First-principles data

r2SCAN predicts that SrGa (P-1) has an absorption cross section per unit volume of a small sphere in water from 400 to 700 nm of 22 μm²/μm³ and an absorption cross section per unit volume of a small sphere in water from 700 to 1350 nm of 6.2 μm²/μm³.

r2SCAN predicts that Zr2AsTe (P63/mmc) has an absorption cross section per unit volume of a small sphere in water from 400 to 700 nm of 18 μm²/μm³ and an absorption cross section per unit volume of a small sphere in water from 700 to 1350 nm of 8.0 μm²/μm³.

r2SCAN+rVV10 predicts that La3Y3ScSe8 (R-3m) has an absorption cross section per unit volume of a small sphere in water from 400 to 700 nm of 14 μm²/μm³ and an absorption cross section per unit volume of a small sphere in water from 700 to 1350 nm of 29 μm²/μm³.

r2SCAN gives ordered Hf1.5Zr0.5Co (Pmc21) an absorption cross section per unit volume of a small sphere in water from 400 to 700 nm of 10 μm²/μm³ and an absorption cross section per unit volume of a small sphere in water from 700 to 1350 nm of 4.3 μm²/μm³.

r2SCAN predicts that CaHgSn (P63/mmc) has an absorption cross section per unit volume of a small sphere in water from 400 to 700 nm of 21 μm²/μm³ and an absorption cross section per unit volume of a small sphere in water from 700 to 1350 nm of 3.3 μm²/μm³.

r2SCAN gives Mg3Pd2CuIn3 (P-62m) an absorption cross section per unit volume of a small sphere in water from 400 to 700 nm of 16 μm²/μm³ and an absorption cross section per unit volume of a small sphere in water from 700 to 1350 nm of 2.9 μm²/μm³.

r2SCAN predicts that Hf3Zn4Al2 (C2/m) has an absorption cross section per unit volume of a small sphere in water from 400 to 700 nm of 14 μm²/μm³ and an absorption cross section per unit volume of a small sphere in water from 700 to 1350 nm of 5.6 μm²/μm³.

r2SCAN gives Ca3Pt8Bi (R3m) an absorption cross section per unit volume of a small sphere in water from 400 to 700 nm of 15 μm²/μm³ and an absorption cross section per unit volume of a small sphere in water from 700 to 1350 nm of 5.4 μm²/μm³.

r2SCAN predicts that TiAuZn (P63/mmc) has an absorption cross section per unit volume of a small sphere in water from 400 to 700 nm of 19 μm²/μm³ and an absorption cross section per unit volume of a small sphere in water from 700 to 1350 nm of 3.9 μm²/μm³.

r2SCAN+rVV10 gives CaSnP (P4/nmm) an absorption cross section per unit volume of a small sphere in water from 400 to 700 nm of 19 μm²/μm³ and an absorption cross section per unit volume of a small sphere in water from 700 to 1350 nm of 11 μm²/μm³.

r2SCAN predicts that Sr3Pt8Ga (R3m) has an absorption cross section per unit volume of a small sphere in water from 400 to 700 nm of 15 μm²/μm³ and an absorption cross section per unit volume of a small sphere in water from 700 to 1350 nm of 5.4 μm²/μm³.

r2SCAN predicts that NdAgPb (P63mc) has an absorption cross section per unit volume of a small sphere in water from 400 to 700 nm of 12 μm²/μm³ and an absorption cross section per unit volume of a small sphere in water from 700 to 1350 nm of 2.9 μm²/μm³.

r2SCAN gives AgAl2 (Pmmn) an absorption cross section per unit volume of a small sphere in water from 400 to 700 nm of 7.1 μm²/μm³ and an absorption cross section per unit volume of a small sphere in water from 700 to 1350 nm of 1.6 μm²/μm³.

r2SCAN gives Ti2CBi (R-3m) an absorption cross section per unit volume of a small sphere in water from 400 to 700 nm of 16 μm²/μm³ and an absorption cross section per unit volume of a small sphere in water from 700 to 1350 nm of 5.5 μm²/μm³.

r2SCAN predicts that Mg3ZrAg4 (P4/mmm) has an absorption cross section per unit volume of a small sphere in water from 400 to 700 nm of 21 μm²/μm³ and an absorption cross section per unit volume of a small sphere in water from 700 to 1350 nm of 4.0 μm²/μm³.

r2SCAN+rVV10 gives Y8Sn3SbTe4 (R-3m) an absorption cross section per unit volume of a small sphere in water from 400 to 700 nm of 15 μm²/μm³ and an absorption cross section per unit volume of a small sphere in water from 700 to 1350 nm of 5.4 μm²/μm³.

r2SCAN predicts that Sr3Ir2As4 (C2/m) has an absorption cross section per unit volume of a small sphere in water from 400 to 700 nm of 20 μm²/μm³ and an absorption cross section per unit volume of a small sphere in water from 700 to 1350 nm of 6.8 μm²/μm³.

r2SCAN+rVV10 predicts that Ag4Bi3GeTe8 (R-3m) has an absorption cross section per unit volume of a small sphere in water from 400 to 700 nm of 6.0 μm²/μm³ and an absorption cross section per unit volume of a small sphere in water from 700 to 1350 nm of 0.85 μm²/μm³.

r2SCAN+rVV10 predicts that Y6Si2SbSe3 (C2/m) has an absorption cross section per unit volume of a small sphere in water from 400 to 700 nm of 15 μm²/μm³ and an absorption cross section per unit volume of a small sphere in water from 700 to 1350 nm of 5.5 μm²/μm³.

r2SCAN gives BaMn2Ge2 (I4/mmm) an absorption cross section per unit volume of a small sphere in water from 400 to 700 nm of 12 μm²/μm³ and an absorption cross section per unit volume of a small sphere in water from 700 to 1350 nm of 3.4 μm²/μm³.

r2SCAN+rVV10 predicts that AuGa2Se4 (P-42m) has an absorption cross section per unit volume of a small sphere in water from 400 to 700 nm of 6.0 μm²/μm³ and an absorption cross section per unit volume of a small sphere in water from 700 to 1350 nm of 13 μm²/μm³.

r2SCAN gives EuCo2As2 (I4/mmm) an absorption cross section per unit volume of a small sphere in water from 400 to 700 nm of 22 μm²/μm³ and an absorption cross section per unit volume of a small sphere in water from 700 to 1350 nm of 6.8 μm²/μm³.

r2SCAN predicts that Sr2Au3In4Ga (P-4m2) has an absorption cross section per unit volume of a small sphere in water from 400 to 700 nm of 23 μm²/μm³ and an absorption cross section per unit volume of a small sphere in water from 700 to 1350 nm of 4.8 μm²/μm³.

r2SCAN gives CeCo2Ge2 (I4/mmm) an absorption cross section per unit volume of a small sphere in water from 400 to 700 nm of 18 μm²/μm³ and an absorption cross section per unit volume of a small sphere in water from 700 to 1350 nm of 7.3 μm²/μm³.